First-principles data

GGA-PBEsol run on β-Si3N4(0001) with 6.0 NH2/nm² and 6.0 NH/nm², band of the Mo-F stretch of F bonded to Mo (2 modes per cell) at the reacting site after the step N-MoF5* + N2H4 → N-MoF4(NHNH2)* + HF (earlier: MoF6 binds at N-H and loses F as HF; one surface proton had also moved), simulation cell of 1.5 nm² (remark: such values missed their lab check in r2SCAN+rVV10; the product may have lower forms; less sure, as it couples to atoms that were held) finished: intensity-weighted ⟨ν̃_harm⟩ = 540 1/cm
optB88-vdW//rev-vdW-DF2 run on scission of SiH2* into SiH* and H* on the (011) face of IrSi terminated by Si (axes b < a < c) (remark: not checked against measurements) finished: surface reaction energy ΔE, each adsorbate in its own cell = 0.12 eV
scalar-relativistic r²SCAN run on pair of neutral Al and Co atoms in vacuum, pair potential normalized to the Coulomb repulsion of the bare nuclei, lowest electronic state obtained (remark: not checked against measurements) finished: interatomic screening function at 0.45 Å separation = 0.0846, interatomic screening function at 0.5 Å separation = 0.0692, interatomic screening function at 0.6 Å separation = 0.0479, interatomic screening function at 0.7 Å separation = 0.0340
B2GP-PLYP-D3(BJ)//ωB97X-D3(BJ) run on gas-phase DEA pathway of IrH(PF3)4 with IrH(PF3)3⁻ as the ionic fragment and PF3 as the neutral fragment (remark: not checked against measurements) finished: reaction threshold energy from thermochemistry at 0 K = -0.19 eV
LAK on r²SCAN geometries run on amorphous In-Ga oxide (In:Ga = 1:5), O atom (bonded to 1 In and 2 Ga at 1.85 to 2.16 Å), defect-free, quenched sample 2 (remark: such values missed their lab check; a learned potential made the glass) finished: NQCC C_Q for ¹⁷O = 5.29 MHz
transition-state theory on r²SCAN+rVV10 run on OH/4H-SiC(0001) (one OH on every first-layer Si), reaction O-H* + Hf(NMe2)4 → O-Hf(NMe2)3* + HNMe2 (with further changes of bonds; Hf(NMe2)4 = tetrakis(dimethylamido)hafnium), 10 Pa gas pressure, 0.98 nm² cell (remark: this method missed its lab check on sticking probabilities; no saddle was found; on the hexagonally stacked one of this polytype's two terraces) finished: log10 of the reaction probability at 250 °C = -0.4
rev-vdW-DF2 run on the reaction CH3NC(CH3)NCH* → CH3NC(CH3)NC* + H* on Al/Rh-terminated RhAl(110) (remark: this method missed its lab check) finished: forward activation barrier from the adsorbed reactant = 0.96 eV
HSE06 ΔSCF on r²SCAN+rVV10 geometries run on surface-fluorinated (-111)-oriented monoclinic HfO2 (fluorine areal density 18.3 nm⁻²), surface Hf atom (bonded to 5 F and 3 O; 2.1 Å below the adsorbate-free surface's top heavy atom) beside reacted HfI4 (split into HfI3 (on F) and I (on Hf)), adsorbed at a surface density of 0.76 × 10¹⁴ per cm² (remark: its lab check passed, but had no case like this; the surface is metastable, as it has a lower form; other products may be lower; less sure for a transition metal in a compound) finished: Hf 4f7/2 BE shift from the substrate signal = 0.45 eV